Calculated properties

| compound | space group | case | theory | remark | result |
|---|---|---|---|---|---|
| atomic Br adsorbed on hydroxylated α-Al2O3(0001), with 15.3 bridging OH per nm² | - | coverage 0.73 per nm² | rev-vdW-DF2//r²SCAN+rVV10 | not checked against measurements | adsorption energy, defined as E(adsorbate/surface) − E(surface) − E(free adsorbate) -1.02 eV; adsorption energy referenced to half a gas-phase Br₂ molecule 0.22 eV |
| ZrBe2 | P6/mmm | - | TASK | not checked against measurements; the lattice has imaginary phonons at 295 K in one or more functionals | ρλ along the a axis at constant λ 12.3 ×10⁻¹⁶ Ω m²; (ρ₀λ)_c, constant mean free path 6.87 ×10⁻¹⁶ Ω m²; direction-averaged ρ₀λ product (constant mean free path approximation) 9.75 ×10⁻¹⁶ Ω m² |
| atomic O adsorbed on Si-terminated tetragonal MoSi2(112) precovered with 14.5 O per nm² | - | 1.24 nm² cell | RPBE//rev-vdW-DF2 | the same calculation in rev-vdW-DF2 missed its lab check on clean surfaces; the surface itself rearranges; the layer has a lower arrangement that the search missed; may include a further rebuilding of the surface | formation energy (reference species: H₂O(g), H₂(g)) -0.38 eV; change in adsorption energy relative to the clean surface (positive = weaker binding) 0.09 eV |
| zinc blende InP | - | P(In) defect, charge +2, Td symmetry, local vibrational mode: the 2nd highest of 2 found about its light atoms, mostly of atoms other than the defect's P, 3-fold degenerate, in a phonon gap | DFT (r2SCAN) | further local modes may be missing | mode kinetic energy fraction on the largest contributor of the 4 P neighbors 2.27 Å from the defect's P 0.23; fraction of the mode's kinetic energy on one P atom 2.27 Å from the defect P (2nd largest among 4 such atoms) 0.23; mode kinetic energy fraction on the 3rd largest contributor of the 4 P neighbours 2.27 Å from the defect's P 0.23; fraction of the mode's kinetic energy on one P atom 2.27 Å from the defect P (4th largest among 4 such atoms) 0.23 |
| Al(C₂H₅)₃Cl* + TaCl₄* → Al(C₂H₅)₂Cl* + Ta(C₂H₅)Cl₄* step on the (110) surface of Al₃Ta with Al termination | - | - | harmonic transition-state theory on RPBE//rev-vdW-DF2 | the surface itself rearranges | log10 of the reverse rate coefficient in s⁻¹ per surface site at 300 °C, for unit coverages of the reacting species 0.1 |
| reduced-density amorphous InGaZnO₄ (ρ = 5.53 g cm⁻³) | - | O atom (bonded to 3 In and 1 Zn; 3.37 Å from the defect) at interstitial H (charge -1; as H on metal; nearest metals Zn at 1.7 Å, In at 1.9 Å, Zn at 3.0 Å, Ga at 3.3 Å and Ga at 3.5 Å) | DFT (r2SCAN) | not checked against measurements; a learned potential made the glass; usually not the lowest form at this charge; without the cell's charged background, about 0.2 eV higher per unit of positive charge; with the core hole its sign may differ | initial-state O 1s core-level shift (CLS) from the mean O binding energy in the defect-free film 0.01 eV; initial-state ΔBE(O 1s) vs. the same atom without the defect -0.23 eV |
| CH2CHC(O)CHCCHC adsorbed on Rh(111) | - | - | rev-vdW-DF2 | - | sum of net atomic Bader charges over the adsorbate -0.89 e; work function shift on adsorption at 1 adsorbate per 1.01 nm² -0.73 eV; highest harmonic vibrational frequency of the adsorbate 3111 cm⁻¹ |
| a-In–Ga–Zn–O with cation ratio In:Ga:Zn = 5:1:3 | - | O atom (of a hydroxyl; neighbours Ga at 1.95 Å (which has 4 O), Zn at 1.96 Å (4 O), In at 2.43 Å (5 O); H at 1.082 Å; 1.08 Å from the defect) at interstitial H (charge -1; as a hydroxyl; nearest metals Zn at 2.4 Å, Ga at 2.5 Å, In at 2.6 Å, In at 2.7 Å and In at 2.8 Å) | HSE06 ΔSCF on r²SCAN geometries | a learned potential made the glass; metals trap two of the electrons, and in HSE06 such forms are almost never as stable as charge +1; without the cell's charged background, about 0.2 eV higher per unit of positive charge | O 1s core-level binding energy shift relative to the O average in the defect-free film 1.21 eV |